| Formula | Symmetry | Method | V/N [Å³ per atom] |
|---|---|---|---|
| FrLuSe2 | P63/mmc | r²SCAN | 32.0 |
| intermetallic LiTiRhPb | F4̄3m | PBEsol | 15.8 |